Task: estimate the WC result for ZrRu (space group R-3m, rhombohedral).
Answer: density of states within about 0.4 eV of the Fermi level 0.385 states/eV per atom